Compound, Symmetry, Case, Method, Remark, Result
Rh(acac)(cod) adsorbed on Rh(211) precovered with 7.9 O per nm², -, "1.78 nm² cell, acac: acetylacetonate, cod: 1,5-cyclooctadiene", rev-vdW-DF2, the surface itself rearranges, net Bader charge on the adsorbate 0.43 e; work function change on adsorption -1.08 eV; highest harmonic wavenumber of the adsorbate 3070 cm-1
Pca2_1 HfO2 (100) slab in vacuum (6 cation layers), -, "c-polar, 1×2 surface cell (51 Å²), clean faces, 2 Lu_Hf + 1 V_O, in the middle of the film", r2SCAN+rVV10, not checked against measurements; the doped film is only metastable; includes a rearrangement of a face, solution energy (taking up bixbyite Lu2O3 and giving off monoclinic HfO2) 0.645 eV per Lu; magnitude of the change on doping in the vacuum-level step 0.37 eV
(001) facet of SnF4, -, "reaction Sn* + F* + Hdmae(g) → Sn(dmae)* + HF(g) (dmae = 2-dimethylaminoethoxide) at a top Sn atom (originally bonded to 6 F), cell area 1.65 nm²", ωB97M-V//r2SCAN+rVV10, not checked against measurements, reaction energy of the ligand's uptake -1.48 eV
(0001)-oriented β-Si3N4 capped with F and NH at respective areal densities of 6.0 and 6.0 per nm², -, "etch step (*N)2SiF2 + HCl(g) → (*N)SiClF2 + *NH (HCl breaking the Si-N back bond; once the site has reacted with 1 HF; the site also has a dative bond to *NH2), in-plane cell area of 1.50 nm²", r2SCAN+rVV10, other bonds change too, length of the new Si-Cl bond in the product 2.04 Å; length of the new N-H bond in the product 1.02 Å
a-Hf2Si2O5N2, -, "reaction Hf-N + HCl → Hf-Cl + H-N of one molecule with one Hf-N bond, single site selected for low ETS, d(Hf–N) = 2.12 Å, attacked Hf bonded to 3 O + 2 N, leaving N to 1 Si + 2 Hf at θ = 99°, 135° from this bond", r2SCAN+rVV10, a learned potential made the glass; the attacked bond doesn't fully break, zero-point correction to the transition-state energy (relative to the free gas and the empty glass) 0.00 eV; zero-point correction to the reaction energy (from the free gas and the empty glass) 0.15 eV
clean GaN(10-10) surface, -, "C atom (in C2H5; bonded to 3 H and C; 2.7 Å above the adsorbate-free surface's top heavy atom) of reacted AlEt3 (split into C2H5Al (on Ga and N) and 2 × C2H5 (on Ga)), adsorbate coverage of 1.01 per nm²", r2SCAN+rVV10, other products may be lower, bond length C-H 1.09 Å; bond length C-C 1.53 Å
O diffusion along the W Σ13(510)[001] symmetric tilt GB (bcc), -, -, r²SCAN, this method missed its lab check, "activation energy including any defect formation (along [001]) 0.86 eV; activation energy including any defect formation (along [1-50]) 3.50 eV; activation energy in the easiest direction minus the bulk's 0.69 eV; activation energy in the easiest direction minus the bulk's, plus the segregation energy -2.75 eV"
amorphous phase of In-Ga-Zn-O with 2:3:1 cation stoichiometry, -, "O atom (bonded to 1 In and 2 Ga; to 2 In and 2 Ga without the defect; 3.19 Å from the defect) at an O vacancy (charge +2; the missing O was bonded to 3 In; nearest metals In at 2.2 Å, In at 2.4 Å, In at 2.7 Å, Ga at 2.8 Å and Zn at 3.3 Å)", LAK on r2SCAN geometries, such values missed their lab check; a learned potential made the glass, quadrupole coupling C_Q of ¹⁷O 4.44 MHz
GaAlAs2 (P-4m2) with Si on 6.25% of the Ga sites (6.8×10²⁰ cm⁻³), -, "ordered alloy, periodic array of neutral dopants, at the undoped r2SCAN lattice, no spin-orbit coupling", TASK on r2SCAN geometries, not checked against measurements, number of free electrons per dopant 1
"Si(111), with one H on each top Si atom", -, "etch step (*Si)GeBr3 + Br2(g) → *SiBr + GeBr4(g) (Br2 breaking the last Ge-Si back bond), 1.15 nm² cell", r2SCAN+rVV10, "its k-points omit Γ, so the gap may be too wide", "highest occupied level of the slab (before the step, relative to vacuum) -5.66 eV; lowest unoccupied level of the slab (before the step, relative to vacuum) -4.23 eV; highest occupied level of the slab (after the step, with any gaseous product gone, relative to vacuum) -5.25 eV; lowest unoccupied level of the slab (after the step, with any gaseous product gone, relative to vacuum) -3.82 eV"
Hf, P6_3/mmc, substitutional niobium (NbHf), r²SCAN, not checked against measurements, solution energy (against bulk Nb) 0.59 eV
O_i in a-In-Zn-O (In:Zn = 5:1), -, "at a site where it relaxes in charge state 0 to a peroxide ion, with O–In bonds of 2.19, 2.20 and 2.64 Å on one O and 2.13 and 2.29 Å on the other", HSE06 (relaxed in HSE06), "a learned potential made the glass; not checked against measurements, and a related check on crystals missed; one site in one model; includes a lasting rearrangement of the glass", transition level above valence band (0/-2) 1.41 eV
"substrate-free ZrO2 film 5 cation layers thick, cut parallel to the (111) plane of the cubic Fm-3m crystal", -, "HF adsorbed on both faces, 1 per 45 Å² on each", r2SCAN+rVV10, "not checked against measurements; the film left that phase as it relaxed, and what it became depends on the search", "change from the bulk in the spacing between cation layers 1 and 2 (counted from the surface, mean of both faces) 2.1 %; change from the bulk in the spacing between cation layers 2 and 3 (counted from the surface, mean of both faces) 1.9 %"
amorphous In-Ga oxide (In:Ga = 1:5), -, "O atom (bonded to 1 In and 2 Ga; 3.11 Å from the defect) at interstitial H (charge -1; as a hydroxyl; nearest metals Ga at 2.6 Å, In at 2.7 Å, Ga at 2.8 Å, Ga at 3.1 Å and Ga at 3.2 Å)", r²SCAN, "not checked against measurements; a learned potential made the glass; metals trap two of the electrons, and in HSE06 such forms are almost never as stable as charge +1; includes a lasting rearrangement of the glass; without the cell's charged background, about 0.2 eV higher per unit of positive charge; with the core hole its sign may differ", initial-state O 1s binding-energy shift (relative to its element's mean in the defect-free film) -0.65 eV; initial-state O 1s binding-energy shift (relative to the same atom without the defect) 0.01 eV
otherwise H-covered 4H-SiC(11-20), -, "reaction H(g) + F* → HF(g) (abstraction by a radical) at a surface Si atom, a neighbouring C bears H, 1.07 nm² cell", rev-vdW-DF2//r2SCAN+rVV10, not checked against measurements, "adsorption energy before reaction (negative if bound) -0.07 eV; reaction energy (from the separated reactants to the separated products) 0.51 eV; reaction energy (from the separated reactants to the adsorbed products, before desorption) 0.18 eV; desorption energy of the gaseous product 0.33 eV"
Ru, P6_3/mmc, "(0001) cleavage through a layer of substitutional Ga on Ru sites, gallium sheet concentration 3.95/nm², equivalent to 1 in every 4 primitive planar cells, neutral supercell, split at an interlayer distance of 2.13 Å and then relaxed, Ga on the exposed face", r²SCAN, r2SCAN probably overstates the clean faces' magnetism, Bader charge of Ga 0.28 e; shortest Ga-Ru distance 2.716 Å; height of Ga above the outermost host atom 0.25 Å
molybdenite (MoS2), P6_3/mmc, "hydrogen–titanium complex (H_i–Ti_Mo), 2H polytype, at the measured lattice, charge -1, Cs symmetry, local vibrational mode: the highest of 3, mainly a stretch of S-H", HSE, the structure may be metastable in r2SCAN, harmonic wavenumber 2580 cm-1
bare (-111) surface of monoclinic HfO2, -, "reaction BCl3 → BCl2* + Cl* (dissociative adsorption), simulation cell of area 1.31 nm²", HSE06-D3(BJ)//r2SCAN+rVV10, not checked against measurements, "adsorption energy before reaction (negative if bound) -3.10 eV; reaction energy (from the separated reactants to the product) -2.98 eV; reaction energy (from the separated reactants to the product, at the best site found) -3.02 eV"
"O transport along the coincidence interface of Rh(111) with TaN(0001) of WC type, N-terminated", -, "16:13 coincidence cell, rotation angle 13.9°, TaN strained by 1.5% and 1.5%", r²SCAN, this method missed its lab check; an idealized interface, "activation energy including any defect formation (along [-101]) 2.27 eV; activation energy including any defect formation (along [1-21]) 2.27 eV; activation energy in the easiest direction minus the bulk's 0.75 eV; activation energy in the easiest direction minus the bulk's, plus the segregation energy -0.62 eV"
Ta4N3, I4/mmm, "interstitial Ru, vacancy-ordered rock-salt structure", optB86b-vdW on r2SCAN geometries, not checked against measurements, solution energy (against bulk Ru) 5.75 eV
"plasma-free ALD of Mo metal on Mo(111) by successive pulses of Mo(C6H6)2, O2 and H2", -, "doses: 10 Pa for 2 s then 100 Pa for 10 s then 100 Pa for 10 s, with 5 s purges", a mean-field microkinetic model on RPBE//rev-vdW-DF2 (worse than guessing on published processes), "this model missed its lab check; the model has no sink for the precursor's carbon, so any that stays limits growth; saturation is unsure, as dense layers rebuild the surface; no growth of Mo, with solid Mo4O11 favoured; that may be false, as this functional puts deposition too far uphill", net Mo growth per cycle (100 °C) 0.00 atoms/nm²; net Mo growth per cycle (200 °C) 0.00 atoms/nm²
"loss of one F atom from adsorbed HfHF to the Hf/N-terminated HfN(100) surface, leaving HfH* and F*", -, -, optB88-vdW//rev-vdW-DF2, the same calculation in rev-vdW-DF2 missed its lab check, activation barrier from the adsorbed reactant 1.50 eV
gaseous MoH(NHSi(OSiH3)3)(MeCp)(CO)(NO), -, -, ωB97X-D3(BJ), -, dipole moment 5.33 D
CuAu-type InGaAs2, -, "substitutional silver on the gallium site (AgGa), In and Ga in alternate (001) planes (the real alloy is mostly random), charge 0, atom: Ga with 4 As at 2.42 to 2.49 Å, 4.3 Å from the defect", HSE06 ΔSCF on r2SCAN geometries, "such values missed their lab check, which had only other elements; the ground state's spin is unsure; one k-point can split like atoms by about 0.3 eV; less sure, as charge may have moved towards the hole", core-level Ga 2p binding-energy shift (relative to the perfect crystal) -0.19 eV
transition-state structure for N diffusing into the Cu(100) slab, -, "5.1×10¹⁴ N atoms/cm² adlayer (3 per cell), weakest-bound atom, others on the surface, between most stable sites at ≤ 2.15 Å and 2.15–4.3 Å depth", rev-vdW-DF2, -, "largest displacement of a host atom (in the cell, from all its N atoms together) 0.89 Å; strain energy of the host lattice (in the cell, from all its N atoms together) 1.80 eV"
bare RuAl(110), -, "ordered monolayer of the carboxylic acid C9H18O2 (R-COOH → RCOO* + ½ H2, R = octyl), 5.32 molecules per nm², 2 per cell", BEEF-vdW on rev-vdW-DF2 geometries, this kind of calculation missed its lab check; r2SCAN+rVV10's magnetism here may be an artefact; such changes were mostly too negative, change in work function on coating -1.28 eV
zinc-blende ZnSe, F-43m, "vacancy of Zn, net spin 0 μB at charge 0 and 1 μB at charge -1, in a metastable form at charge -1", r²SCAN, the spin is unsure; one charge would lose its carrier to a band, mass-weighted displacement ΔQ between the charge states (0/-1) 12.49 amu^½ Å; largest displacement of an atom between the charge states (0/-1) 0.71 Å
Ti, P6_3/mmc, "freestanding 2.32-nm-thick (0001)-oriented thin film, 10-layer slab at 300 K, current in the [11-20] direction", r²SCAN, "not checked against measurements; magnetic here, unlike the bulk, perhaps spuriously; functionals differ widely on its moments", ballistic conductance per width (Fermi level shifted by -0.2 eV) 15.0 G₀/nm; ballistic conductance per width (Fermi level shifted by -0.1 eV) 15.2 G₀/nm; ballistic conductance per width (Fermi level shifted by +0.1 eV) 19.9 G₀/nm; ballistic conductance per width (Fermi level shifted by +0.2 eV) 25.8 G₀/nm
an O vacancy near the interface of amorphous Al2O3 on monolayer WSe2, -, "5.5 Å into the amorphous Al2O3 from interface 2, at a site bonded to 3 Al", HISS, one site in one model; one charge is only metastable; includes a wider rearrangement of the stack; an unsure charge correction; a lower structure may be missing; the same calculation in HSE06 missed its lab check, transition level above valence band of monolayer WSe2 (+2/+1) 2.27 eV
dissociation of Ta(CH3)3(NH2)Cl2* into Ta(CH3)3(NH)Cl2* and H* on N-terminated ε-TaN(10-11), -, -, harmonic transition-state theory on optB88-vdW//rev-vdW-DF2, the same calculation in rev-vdW-DF2 missed its lab check on barriers; a bond is so stretched that an adsorbate may be little more than its pieces; a pose with a barely broken bond is lower, log10 of the forward rate constant in s⁻¹ (200 °C) -7.0; log10 of the forward rate constant in s⁻¹ (300 °C) -3.4; log10 of the forward rate constant in s⁻¹ (400 °C) -0.8
defect complex of an oxygen vacancy and an added hydrogen atom near the a-La2O3/a-SiO2 heterointerface, -, 3.1 Å from interface 1 on the amorphous La2O3 side, HSE, one site in one model; a lower electronic state wasn't relaxed; not checked against measurements, binding energy (positive if bound) relative to a free H atom (charge -1 before and after) 3.43 eV; binding energy (positive if bound) relative to a free H atom (Fermi level at the CBM of amorphous La2O3) 3.43 eV
normal Si-O bond at the orthorhombic HfO2(100)/amorphous SiO2 interface, -, "0.6 Å into the amorphous SiO2 from interface 1, total charge 0, reaction: among the atoms of Si-O + H2O, a step that breaks Hf-O, Hf-O and O-H and forms Hf-O and O-H", RPBE, one path at one site in one model; not checked against measurements, reaction energy (final less initial state) 1.60 eV